compound  symmetry  case  method  remark  result
BaInP  Pnma  (100) surface, ending in Ba over P  r2SCAN+rVV10  -  work function 2.68 eV
LiBO2  I-42d  Li vacancy  r2SCAN with HSE06 band edges  -  unpaired electrons (charge +2) 1; unpaired electrons (charge +1) 0.00; unpaired electrons (charge 0) 1; unpaired electrons (charge -1) 0.00
In2O3 (indium(III) oxide)  Ia-3  P_i diffusion, bixbyite, q = +5  HSE06  r2SCAN's barrier changed by -0.57 eV from the smaller supercell to the larger, so it may not be converged in the cell's size  migration barrier (in all three dimensions) 1.99 eV
Ag2Al2S3Te  C2  nickel on the aluminum site  r2SCAN with HSE06 band edges  further charges may be stable  zero phonon line (electron capture at charge 0) 1.55 eV; relaxation energy (electron capture at charge 0) 0.21 eV; mean phonon energy (electron capture at charge 0) 33 meV; lower bound on the Huang Rhys factor (electron capture at charge 0) 6.4; classical barrier to nonradiative capture (electron capture at charge 0) 2.12 eV; emission peak if radiative (electron capture at charge 0) 1.34 eV
LaYS3 (lanthanum yttrium sulfide)  P2_1/m  (10-1) face, top layer S (out of LaS), then S, Y, La (out of LaS) and S, from the bulk band edges  HSE06  -  ionization potential 6.49 eV
Hf3GeO8  P-43m  Al on Ge's site  HSE06  -  transition level above valence band (+1/-1) 1.07 eV; transition level below conduction band (+1/-1) 5.03 eV
CaRuO3  Pnma  dilute Mo solute  r2SCAN  it replaces Ru  heat of solution at saturation 0.76 eV; change of volume 1.9 Å³ per solute atom; solute moment -0.2 μB
ordered Cd0.5Zn0.5Te  R3m  lithium on the cadmium site  HSE06  -  transition level above valence band (0/-1) 0.06 eV; transition level below conduction band (0/-1) 1.62 eV